DFT results

## a single Cr adatom at an A step (with a square microfacet) of Ni(111)
r2SCAN+rVV10 results
step-foot site energy referenced to the terrace: -0.755 eV

## a single In adatom at a close-packed step of Pt(100)
r2SCAN+rVV10 results
remark: the program warned about an electronic state
step-foot site energy referenced to the terrace: -0.255 eV

## single Zn atom adsorbed at an A-type, square-microfaceted step of Pd(111)
RPBE results
remark: the slab's magnetism may be an artefact
step-foot site energy referenced to the terrace: -0.645 eV

## single Zn atom adsorbed at an A-type, square-microfaceted step of Os(0001)
PBEsol results
step-foot site energy referenced to the terrace: -1.041 eV

## Rh adatom at a close-packed V(110) step
r2SCAN+rVV10 results
remark: the adatom is metastable, as it's lower once it enters or rearranges the surface
step-foot site energy referenced to the terrace: -0.449 eV

## a single Ni adatom at a B step (with a triangular microfacet) of Zr(0001)
RPBE results
remark: the adatom is metastable, as it's lower once it enters or rearranges the surface; the program warned about an electronic state; the slab's magnetism may be an artefact
step-foot site energy referenced to the terrace: -0.330 eV

## single Ir atom adsorbed at an A-type, square-microfaceted step of Re(0001)
PBEsol results
step-foot site energy referenced to the terrace: -1.322 eV

## a single Fe adatom at an A step (with a square microfacet) of Hf(0001)
PBEsol results
remark: functionals disagree on its spin
step-foot site energy referenced to the terrace: -1.107 eV

## isolated Al adatom at the B-type step (triangular microfacet) on Ru(0001)
r2SCAN+rVV10 results
remark: the slab's magnetism may be an artefact
step-foot site energy referenced to the terrace: -0.755 eV

## a single Ir adatom at an A step (with a square microfacet) of Ti(0001)
RPBE results
remark: the adatom is metastable, as it's lower once it enters or rearranges the surface
step-foot site energy referenced to the terrace: -0.601 eV

## a single Bi adatom at a B step (with a triangular microfacet) of Ir(111)
r2SCAN+rVV10 results
remark: the program warned about an electronic state
step-foot site energy referenced to the terrace: -0.628 eV

## isolated Pd adatom at the B-type step (triangular microfacet) on Zn(0001)
r2SCAN+rVV10 results
remark: the adatom is metastable, as it's lower once it enters or rearranges the surface
step-foot site energy referenced to the terrace: -0.809 eV

## single Nb atom adsorbed at an A-type, square-microfaceted step of Co(0001)
RPBE results
step-foot site energy referenced to the terrace: -0.730 eV

## a single In adatom at a close-packed step of Mo(110)
RPBE results
step-foot site energy referenced to the terrace: -0.588 eV

## one adsorbed Al atom at a B-type step (triangular microfacet) of Al(111) with an alternating Al–Ag step edge
r2SCAN+rVV10 results
remark: the adatom is metastable, as it's lower once it enters or rearranges the surface; the added element's arrangement is assumed
step-foot site energy referenced to the terrace: -0.658 eV